Calculated properties

Crystal & Space group & System & Functional & Remark & Result \\
\hline
PtIrSi2 & Pmn2_1 & (100) surface, 3.5 Å thin film & GGA-PBEsol & - & surface energy 1.70 J m⁻² \\
Co2Cu & P-3m1 & - & GGA-PBEsol & - & magnetic moment 1.06 μ_B/atom \\
2H-VS2 & P6_3/mmc & nanosheet, thickness of 4 layers & DFT-LDA & doubtful & work function 6.20 eV \\
MgCd2Te3 & P3m1 & (11-20) surface, 7.0 Å film & HSE06@PBE & - & calculated bandgap 2.40 eV \\